TaC/GaAs(110) interface by r2SCAN with HSE06 band edges (remark: this method failed a lab check: a barrier's change between two contacts on one III–V crystal; this method failed a lab check: a barrier's change between two nitrides or other such compounds on Si or Ge) -> n-type SBH 0.17 eV, p-type SBH 1.05 eV
fluorine interstitial at the Er3Si5(11-21)/Si(001) interface, incorporated dose: 1.69x10^14 at/cm2 by r2SCAN (remark: a lone dopant may differ; an idealized interface; this method failed its lab check) -> Φ_Bn 0.60 eV, hole Schottky barrier height 0.18 eV
Ir2Si/AlAs(110) interface by r2SCAN with HSE06 band edges (remark: this method failed its lab check) -> n-type SBH 1.05 eV, p-type SBH 0.94 eV
Ta2Co/AlN(10-10) interface by r2SCAN with HSE06 band edges (remark: this method failed its lab check) -> n-type SBH 2.38 eV, p-type SBH 3.23 eV
La(111)/B-type pentoxide-type Nb2O5(100) interface by r2SCAN+rVV10 with HSE06 band edges -> n-type SBH 0.26 eV
a-Tm2O3 deposited on SiGe by r2SCAN with hybrid band edges (remark: a learned potential made the glass; this method failed its lab check; 4f levels left out) -> electron barrier height 2.409 eV, hole barrier height 2.367 eV
Au(111) on TeO2(101) (paratellurite structure) by r2SCAN+rVV10 with HSE06 band edges -> n-type SBH 1.82 eV
LaRh(111) on top of InAs(110) by r2SCAN+rVV10 with HSE06 band edges (remark: this method failed a lab check: a barrier's change between two metals on one substrate) -> n-type SBH -0.49 eV, p-type SBH 0.78 eV
TiC(100) on top of SnF3(100) by r2SCAN+rVV10 with HSE06 band edges (remark: this method failed a lab check: a barrier's change between two metals on one substrate) -> n-type SBH 2.14 eV, p-type SBH 1.83 eV
Ni3B/H-terminated diamond(111) interface by r2SCAN with HSE06 band edges (remark: this method failed its lab check) -> n-type SBH 4.05 eV, p-type SBH 1.25 eV
CoB(001) on top of polar orthorhombic ZrO2(100) by r2SCAN+rVV10 with HSE06 band edges (remark: this method failed a lab check: a barrier's change between two metals on one substrate) -> n-type SBH 1.70 eV, p-type SBH 3.80 eV
monolayer SnO on Al(100) by r2SCAN+rVV10 with HSE06 band edges (remark: this method failed a lab check: a barrier's change between two contacts, against spectra) -> n-type SBH 1.629 eV, p-type SBH 2.359 eV
Pd(100)–ML SnS2 interface by r2SCAN+rVV10 with HSE06 band edges (remark: this method failed a lab check: a barrier's change between two contacts, against spectra) -> n-type SBH 0.405 eV, p-type SBH 2.059 eV
MgCu2(111) on top of BaTiF6(11-20) by r2SCAN+rVV10 with HSE06 band edges (remark: this method failed a lab check: a barrier's change between two metals on one substrate) -> n-type SBH 0.50 eV, p-type SBH 6.14 eV
AuCu on AlGaN2(000-1) by r2SCAN with HSE06 band edges (remark: this method failed its lab check) -> n-type SBH 3.53 eV, p-type SBH 0.65 eV
Gd/F-terminated diamond(111) interface by r2SCAN with HSE06 band edges (remark: this method failed its lab check; 4f levels left out) -> n-type SBH 1.25 eV, p-type SBH 4.05 eV
NiTe2(0001) on top of KLaS2(0001) by r2SCAN+rVV10 with HSE06 band edges (remark: this method failed a lab check: a barrier's change between two metals on one substrate) -> n-type SBH 3.10 eV, p-type SBH 0.35 eV
Rh(001)/bismite-type Bi2O3(−101) interface by r2SCAN+rVV10 with HSE06 band edges -> n-type SBH 1.65 eV
FeCo(110) on top of MoSe2(0001) by r2SCAN+rVV10 with HSE06 band edges (remark: this method failed a lab check: a barrier's change between two metals on one substrate) -> n-type SBH 0.60 eV, p-type SBH 0.80 eV
Pm-3m AuZn(110) on P2/c GdTaO4(010) by r2SCAN+rVV10 with HSE06 band edges (remark: this method failed a lab check: a barrier's change between two metals on one substrate; 4f levels left out) -> n-type SBH 1.16 eV, p-type SBH 4.45 eV
YP(100) on top of K2PtCl4(111) by r2SCAN+rVV10 with HSE06 band edges (remark: this method failed a lab check: a barrier's change between two metals on one substrate) -> n-type SBH 0.95 eV, p-type SBH 2.12 eV
Hf3Si2(111) on top of RuP2(001) by r2SCAN+rVV10 with HSE06 band edges (remark: this method failed a lab check: a barrier's change between two metals on one substrate) -> n-type SBH 0.43 eV, p-type SBH 0.61 eV
Mg on Si(001) by r2SCAN with HSE06 band edges -> n-type SBH 0.24 eV, p-type SBH 0.88 eV [experimental value: Mg on Si: Schottky barrier for electrons 0.4 eV (n-type Si), Schottky barrier for holes 0.56 eV (single crystal, (111) face, p-type, C-V)]
IrSi on Si(110), with segregated Al by r2SCAN with HSE06 band edges (remark: this method failed its lab check) -> n-type SBH 0.57 eV, p-type SBH 0.55 eV
Nb(110) on top of MnO(100) by r2SCAN+rVV10 with HSE06 band edges (remark: this method failed a lab check: a barrier's change between two metals on one substrate) -> n-type SBH 0.44 eV, p-type SBH 2.57 eV
NbC/N-terminated diamond(110) interface by r2SCAN with HSE06 band edges (remark: this method failed its lab check) -> n-type SBH 1.67 eV, p-type SBH 3.62 eV
Co2MnGa(110) on top of GaP(110) by r2SCAN+rVV10 with HSE06 band edges (remark: this method failed a lab check: a barrier's change between two metals on one substrate) -> n-type SBH 0.92 eV, p-type SBH 1.29 eV
TiN(001)/rock salt-type MgO(001) interface by r2SCAN+rVV10 with HSE06 band edges -> n-type SBH 2.78 eV
Pt(111) on YPO4(100) (zircon structure) by r2SCAN+rVV10 with HSE06 band edges -> n-type SBH 4.45 eV
Nb3Au(111) on top of hexagonal MoTe2(0001) by r2SCAN+rVV10 with HSE06 band edges (remark: this method failed a lab check: a barrier's change between two metals on one substrate) -> n-type SBH 0.41 eV, p-type SBH 0.79 eV
Zr2InN(0001) on top of CaHBr(001) by r2SCAN+rVV10 with HSE06 band edges (remark: this method failed a lab check: a barrier's change between two metals on one substrate) -> n-type SBH 1.03 eV, p-type SBH 4.13 eV
TiO(001) on top of InF3(01-12) by r2SCAN+rVV10 with HSE06 band edges (remark: this method failed a lab check: a barrier's change between two metals on one substrate) -> n-type SBH -0.16 eV, p-type SBH 6.60 eV